Computed values

Calculations on an O atom (bonded to 3 In; 3.42 Å from the defect) at an O vacancy (charge 0; the missing O was bonded to 2 In and 1 Ga; nearest metals In at 1.7 Å, In at 1.8 Å, Ga at 2.2 Å, Ga at 2.9 Å and In at 3.4 Å) in low-density a-InGaZnO4 model with ρ = 5.24 g·cm⁻³ with r²SCAN (remark: not checked against measurements; a learned potential made the glass; with the core hole its sign may differ) yield an initial-state O 1s binding-energy shift (relative to its element's mean in the defect-free film) of -0.22 eV and an initial-state O 1s binding-energy shift (relative to the same atom without the defect) of -0.35 eV.
With DD-PBE0 on r2SCAN+rVV10 geometries, we obtain for a perovskite cell of 8 SrHfO3 units with 2 of its strontium atoms replaced by calcium (one quasi-random cell, stress-free, space group P21/m) (remark: not checked against measurements) a theoretical band gap of 6.43 eV.
With PBE0-D3(BJ)//ωB97X-D3(BJ), we obtain for the gas-phase dissociation ZnMe2(thf) → ZnMe2 + THF (thf: tetrahydrofuran) (remark: not checked against measurements) a bond dissociation energy at 0 K of 0.24 eV.
With r2SCAN+rVV10, we obtain for MoOF4 adsorbed on a full inhibitor layer of acetylacetone (enol) (bound by Hacac → C5H7O2* + ½ H2; 2.7 per nm²), less one molecule per cell, on bare W(110) (1.48 nm² cell) (remark: not checked against measurements) a molecular adsorption energy (negative if bound) of -4.58 eV.
Calculations on vacancy-mediated Zr diffusion in Al2Cu (space group I4/mcm, No. 140) (on Al's site, paired with a vacancy of Al) with RPBE on r2SCAN geometries (remark: not checked against measurements) yield a solute-vacancy binding energy (positive if they attract) of 1.12 eV.
Calculations on a C atom (bonded to 3 H and Si; one of 3 alike) of intact adsorbed SiMe3Cl on clean (0001) face of Al2O3 in the alpha phase (coverage 0.73 per nm²) with PBEsol ΔSCF on r2SCAN+rVV10 geometries (remark: not checked against measurements; at best metastable, as a reacted form is lower) yield a core-level C 1s binding-energy shift (relative to C bonded to 3 H and Si in gaseous SiMe3Cl) of -0.42 eV.
Calculations on SiH2 on clean RuAl(110) (coverage 1.00 per nm², intact) with rev-vdW-DF2 (remark: the same calculation in r2SCAN+rVV10 missed its lab check; at best metastable, as a reacted form is lower in r2SCAN+rVV10) yield an adsorption energy (negative if bound) of -3.92 eV.
With r2SCAN+rVV10, we obtain for polar orthorhombic (Pca21) Hf0.5Zr0.5O2 with Lu on 18.8% of the cation sites and compensating vacancies on 4.69% of the O sites (stress-free, one quasi-random Hf13Zr13Lu6O61 cell) (remark: the polar phase is strongly distorted) a density of 8.434 g/cm³ and an effective polar phonon frequency of 282 cm-1.
With PBEsol, we obtain for zinc blende Al0.83Sc0.17N with Ga on 33.3% of the cation sites (stress-free, one quasi-random Al24Ga16Sc8N48 cell) a lattice constant a of 4.495 Å.
With r2SCAN with a full core hole, we obtain for an O atom (of a hydroxyl; neighbours Zn at 1.94 Å (which has 4 O), Zn at 2.03 Å (5 O), Zn at 2.07 Å (4 O); H at 1.020 Å; 1.02 Å from the defect) at interstitial H (charge +1; as a hydroxyl; nearest metals Zn at 2.2 Å, Zn at 2.4 Å, Zn at 2.4 Å, Ga at 2.6 Å and Zn at 2.8 Å) in amorphous indium gallium zinc oxide with an atomic ratio of In:Ga:Zn = 1:3:6 (1 eV broadening, energy scale calibrated to ZnO's measured peak) (remark: not checked against measurements; a learned potential made the glass; includes a lasting rearrangement of the glass) a peak cross-section of the O K-edge absorption (the only peak) of 1.31 Mb.
Calculations on an O atom (bonded to 2 In and 1 Ga; 2.42 Å from the defect) at interstitial H (charge +1; as a hydroxyl; nearest metals In at 2.5 Å, In at 2.7 Å, Ga at 3.0 Å, In at 3.2 Å and In at 3.3 Å) in amorphous indium gallium zinc oxide with an atomic ratio of In:Ga:Zn = 1:4:1 with HSE06 on r2SCAN geometries (remark: such values missed their lab check; a learned potential made the glass) yield a quadrupole coupling C_Q of ¹⁷O of 5.40 MHz.
With harmonic transition-state theory on optB88-vdW//rev-vdW-DF2, we obtain for CH3CH(C)NCHC* dissociation to CH3C(C)NCHC* + H* at the (111) surface of nickel (remark: the same calculation in rev-vdW-DF2 missed its lab check on barriers) a log10 of the forward rate constant in s⁻¹ (200 °C) of 8.2, a log10 of the forward rate constant in s⁻¹ (300 °C) of 9.1, a log10 of the forward rate constant in s⁻¹ (400 °C) of 9.7 and a log10 of the backward rate constant in s⁻¹ (300 °C, per site at unit coverages) of 3.3.
Calculations on a Si atom (bonded to H, and to 3 Mo of the surface) of intact adsorbed Si2H6 on bare Mo(110) slab (coverage 0.89 per nm²) with RPBE ΔSCF on r2SCAN+rVV10 geometries (remark: not checked against measurements; partly dissociated, with a bond stretched by over 18%; at best metastable, as a reacted form is lower) yield a core-level Si 2p3/2 binding-energy shift (relative to Si bonded to 3 H and Si in gaseous Si2H6, after adding the adsorbate-free surface's work function) of -2.21 eV.
With rev-vdW-DF2, we obtain for the reaction Al(C2H5)(Cp)* → Al(Cp)* + C2H5* on Al/Co-terminated CoAl(110) (remark: this method puts whole depositions too far uphill) a reaction energy (each species adsorbed separately) of 0.38 eV.
Calculations on the aqueous cleavage of the Si-C bond of Si(CH2SiH3)2F-CH2SiH3 (a cluster model of SiC or SiCO) by HF2⁻ (3 further explicit waters, etchant at 1 mol/L, an alternative to the lowest path found, associative path) with LC-ωPBE-D3(BJ)/SMD//B3LYP-D4 (remark: this method missed its lab check) yield a Gibbs energy barrier at 25 °C (largest rise from the reactants or any minimum reached first) of 165.6 kJ/mol.
Calculations on TiI4 on Cl-covered, Si-terminated TiSi2(111) (C54 phase, Cl coverage 10.3 nm⁻²) (1.36 nm² cell) with RPBE//rev-vdW-DF2 (remark: the same calculation in rev-vdW-DF2 missed its lab check on clean surfaces; the surface itself rearranges; the layer rearranges into a lower form than its reference; it may split as it lands; an adsorbed state may be short-lived; the layer has a lower arrangement that the search missed; may include a further rebuilding of the surface; it binds differently on the clean surface) yield a change in adsorption energy from the clean surface (positive if weaker) of 0.16 eV.